monoclinic HfO2 (P21/c), In on Hf's site next to Nb on Hf's site, charge +1, spin 1/2, about C1 symmetry, nucleus: Nb with 7 O at 1.88 to 2.26 Å, part of the defect, 3.75 Å from the atom with the most spin | PBEsol on HSE06 geometries | net spin on the atom (in its Voronoi cell): -0.003 electrons
θ-Al₂O₃ (C2/m), complex formed by a fluorine atom occupying an oxygen lattice site and a fluorine atom occupying an oxygen lattice site, charge +1, spin 1/2, on the O site with 3 Al at a mean 1.83 Å and the O site with 3 Al at a mean 1.79 Å, about C1 symmetry, nucleus: Al with 3 O at 1.75 to 1.80 Å and 1 F at 1.98 Å, 2.71 Å from the atom with the most spin | HSE06 (remark: this charge is never the stable one; the isotropic part lacks core polarization) | principal ²⁷Al hyperfine value (smallest in size): 339 MHz | principal ²⁷Al hyperfine value (middle in size): 339 MHz | principal ²⁷Al hyperfine value (largest in size): 405 MHz
isolated slab with 6 metal-atom layers built from bulk ferroelectric Pca21 Hf₀.₅Zr₀.₅O₂ in the (011) orientation, 3 H₂O adsorbed per side and 1 H⁺ moved to the negative side from the positive side for every 37 Å², alternately stacked Hf and Zr planes, polar direction parallel to c | r²SCAN on r²SCAN+rVV10 geometries (remark: not checked against measurements; the bare film is only metastable) | energy change from the bare film (per cell, taking up H2O, negative if favorable): -9.449 eV
Ga-site-doped GaSb (F-43m) with 5.5×10²⁰ B atoms per cm³ (3.12% of that sublattice), without spin-orbit coupling, r2SCAN+rVV10 cell size and shape kept as before doping, periodically spaced neutral dopants | LAK on r²SCAN geometries (remark: not checked against measurements) | band velocity relative to the undoped band's (corrected for the array's band folding, conduction band, at the level that one electron per dopant would reach): 0.98 | spectral weight kept by the unfolded band (conduction band, at the level that one electron per dopant would reach): 88 % | share of the band on B (conduction band, at the level that one electron per dopant would reach): 3.3 % | share of the band on the replaced atom before doping (conduction band, at the level that one electron per dopant would reach): 1.5 %
GaN, complex formed by an arsenic atom occupying a nitrogen lattice site and an iron atom occupying a gallium lattice site, charge state +1, S = 2, approximately C_3v symmetry | HSE06 (remark: may be spin-contaminated) | net spin on all the As atoms: -0.22 electrons | net spin on all the Fe atoms: 3.68 electrons | net spin on all the Ga atoms: 0.09 electrons | net spin on all the N atoms: 0.45 electrons
WS₂, S knock-on, 2H, 3-fold W-coordinated PKA, 150 atoms, T = 0 K, r2SCAN+rVV10 lattice constants, PKA direction [-1 0.24 0.76 0.03] at 38° to a bond, impact parameter 0.9 Å on the S atom 3.0 Å ahead | r²SCAN molecular dynamics | greatest kinetic energy of any other atom (after a recoil of 20.6 eV): 2.7 eV
gas-phase dissociative electron attachment e⁻ + NbPhF4 → NbF4⁻ + Ph | r²SCAN-D4//ωB97X-D3(BJ) (remark: not checked against measurements) | thermochemical threshold energy at 0 K: 1.48 eV
β-Si₃N₄(0001) functionalized with NH₂ at 6.0/nm² and NH at 6.0/nm², band of the bend of CH bonded to two C and Ru (the 6th highest in wavenumber of 7 such; 2 modes per cell) at the reacting site after the step Ru(chd)(CO)3 → Ru(chd)(CO)2* + CO (chd = 1,3-cyclohexadiene), in-plane cell area of 1.5 nm² | PBEsol (remark: such values missed their lab check in r2SCAN+rVV10; the product may have lower forms) | harmonic wavenumber (intensity-weighted mean): 909 cm-1
amorphous InGaZnO_x (In/Ga/Zn molar ratio 3/1/1), Zn atom (bonded to 4 O; 3.70 Å from the defect) at interstitial H (charge -1; as a hydroxyl; nearest metals Zn at 2.6 Å, In at 2.9 Å, In at 2.9 Å, Ga at 3.0 Å and In at 3.1 Å) | HSE06 on r²SCAN geometries (remark: such values missed their lab check; a learned potential made the glass; it may ionize in a larger cell; metals trap two of the electrons, and in HSE06 such forms are almost never as stable as charge +1) | quadrupole coupling C_Q of ⁶⁷Zn: 26.6 MHz
low-cristobalite SiO₂(101) carrying 4.9 single silanol (≡Si–OH) sites per nm², etch step (*O)2HfF2 + HF(g) → (*O)HfF3 + *OH (HF breaking the Hf-O back bond; once the site has reacted with 1 HF; Hf in place of the reacting Si atom; the site also has a dative bond to *OH), simulation cell of 1.63 nm² | r²SCAN+rVV10 (remark: the path runs on past a lower adduct) | change in the cell's outward dipole (with the products adsorbed, from the surface before the step): 0.07 e Å
MoO₂Cl₂/H₂S-precovered zinc-blende ZnS(110) (one H₂S per top Zn, 33% split into SH and H), 0.82 intact molecules per nm² | HSE06-D3//r²SCAN+rVV10 (remark: not checked against measurements) | adsorption energy (negative if bound): -1.00 eV
CH₃CH₂OH* → CH₃CH₂O* + H* on Ru(0001) at a precoverage of 1.3 COD per nm², 1.59 nm² cell, cod: 1,5-cyclooctadiene | harmonic transition-state theory on rev-vdW-DF2 (remark: this method missed its lab check on clean surfaces' barriers) | log10 of the forward rate constant in s⁻¹ (200 °C): 8.7 | log10 of the forward rate constant in s⁻¹ (300 °C): 9.4 | log10 of the forward rate constant in s⁻¹ (400 °C): 9.8 | log10 of the backward rate constant in s⁻¹ (300 °C, per site at unit coverages): 2.8
amorphous HfO₂/amorphous In₃GaZn₂O₈ heterostructure, In atom (bonded to 5 O at 2.04 to 2.34 Å; 2.2 Å from the defect's centre; 3.1 Å into the amorphous In3GaZn2O8 from the interface) at an O vacancy (charge +2; 4.0 Å into the amorphous In3GaZn2O8 from the interface) in a stack | HSE06 ΔSCF (remark: atoms' shifts narrowly missed their lab check; one small model of the interface; atoms move off their sites; the defect has rebonded away from its first site) | core-level In 3d binding-energy shift (relative to the same atom without the defect): 0.53 eV
Al(CH₃)₃ adsorbate on Al-terminated Al₃Ta(110) bearing 8.6 Cl atoms nm⁻², in-plane cell area 1.4 nm² | rev-vdW-DF2 (remark: this method missed its lab check on clean surfaces; the surface itself rearranges; the layer rearranges into a lower form than its reference; an adsorbed state may be short-lived; the layer has a lower arrangement that the search missed; may include a further rebuilding of the surface; it binds differently on the clean surface) | change in adsorption energy from the clean surface (positive if weaker): 0.64 eV
3C-SiC, complex formed by a nitrogen atom occupying a carbon lattice site and a vacant silicon site, charge-state-specific ground-state geometry | HSE06 (remark: the spin is unsure; not checked against measurements) | lowest principal value of the elastic dipole (positive if it expands the crystal) (charge 0): -2.8 eV | middle principal value of the elastic dipole (positive if it expands the crystal) (charge 0): -0.8 eV | highest principal value of the elastic dipole (positive if it expands the crystal) (charge 0): 7.2 eV
bare Ti(0001) surface, surface Ti atom (bonded to 2 H and 9 Ti, and to C of the adsorbate; 0.2 Å above the adsorbate-free surface's top heavy atom; one of 2 alike) beside reacted SiMe3(NHSiMe3) (split into C6H12NSi2 (on Ti) and 7 × H (on Ti)), adsorbed at an areal density of 0.84/nm² | r²SCAN+rVV10 (remark: other products may be lower) | shortest bond length Ti-H: 1.98 Å | longest bond length Ti-H: 2.00 Å | shortest bond length Ti-Ti: 2.78 Å | longest bond length Ti-Ti: 3.05 Å | bond length Ti-C (to the adsorbate): 2.14 Å
MoP (P6̄m2), free-standing (112̄0) nanofilm (thickness 0.65 nm), 4 atomic planes, ordered array of 5.6 Cl adatoms per nm² on the upper surface | r2SCAN (remark: magnetic here, unlike the bulk, perhaps spuriously) | relaxed interlayer spacing (layers 1 and 2 from the top): 1.622 Å | relaxed interlayer spacing (layers 2 and 3 from the top): 1.587 Å | relaxed interlayer spacing (layers 3 and 4 from the top): 1.564 Å
outward diffusive transport of boron at the stepped (211)-oriented Rh surface, 1.4 B atoms/nm², from the lowest-energy site at a depth of 2.15–4.3 Å to the lowest-energy site within 2.15 Å below the surface | RPBE on rescaled rev-vdW-DF2 geometries (remark: not checked against measurements) | overall barrier (without zero-point energy): 1.79 eV
hexagonal La₂O₃ (P3̄m1), complex formed by a fluorine atom occupying an oxygen lattice site and a vacant oxygen site, charge -2, spin 3/2, on the O site with 6 La at a mean 2.73 Å and the O site with 4 La at a mean 2.39 Å, about Cs symmetry, nucleus: La with 5 O at 2.35 to 3.02 Å and 1 F at 2.91 Å, with the most spin, mean of 2 alike | r²SCAN on HSE06 geometries (remark: the ground state is unsure) | net spin on the atom (in its Voronoi cell): 0.390 electrons
reaction Mo(N(CH3)2)4* → Mo(CH3NCH2)(N(CH3)2)3* + H* on Si-terminated tetragonal MoSi2(112) | RPBE//rev-vdW-DF2 (remark: this method puts whole depositions too far uphill) | reaction energy (each species adsorbed separately): -0.30 eV
luzonite Ga3AlAs4 (P-43m), Cu on Al's site, an ordered alloy | HSE06 (remark: this method missed its lab check on levels) | emission width at 300 K (electron capture at charge -1): 0.22 eV
Ga-substituted m-phase ZrO₂ (P21/c) with a Ga cation fraction of 6.25% and a compensating O-vacancy fraction of 1.56%, epitaxially strained to the (111) plane of the polar phase at +1% biaxial strain, in its own lowest-energy orientation, single Zr₃₀Ga₂O₆₃ SQS | r²SCAN+rVV10 (remark: not checked against measurements) | energy relative to the polar Pca21 film: 35.3 meV per formula unit
amorphous In-Zn oxide (In:Zn = 2:1), O atom (bonded to 3 In and 1 Zn; 2.90 Å from the defect) at an O vacancy (charge 0; the missing O was bonded to 3 In; nearest metals In at 1.7 Å, In at 2.1 Å, In at 3.4 Å, In at 3.6 Å and In at 3.8 Å) | HSE06 on r²SCAN geometries (remark: such values missed their lab check; a learned potential made the glass; it may ionize in a larger cell) | quadrupole coupling C_Q of ¹⁷O: 3.26 MHz
AlN(10-10), with one OH on each top Al and one H on each top N, Cl atom (bonded to Al; accepting an H bond from O) of intact adsorbed AlMe2Cl, coverage 1.08 per nm² | HSE06 ΔSCF on r²SCAN+rVV10 geometries (remark: its lab check passed, but had no case like this; the surface is metastable, as it has a lower form) | core-level Cl 2p3/2 binding energy (from the vacuum level of the adsorbate-free surface, calibrated to one measured line): 203.42 eV